Simulation summary

methylated a-SiO₂ slab modeling SiOCH, bearing 2.8 Si-CH₃ groups and 1.4 OH groups per nm², tetrakis(dimethylamido)hafnium adsorbed on a full inhibitor layer of (dimethylamino)trimethylsilane (bound by SiMe3(NMe2) + H* → SiC3H9* + C2H7N; 0.7 per nm²), lateral cell area: 1.45 nm² | ωB97M-V//r²SCAN+rVV10 (remark: not checked against measurements; one patch of a glass that a learned potential made; the slab may have a lower form) | energy of molecular adsorption, with negative values meaning bound: -0.96 eV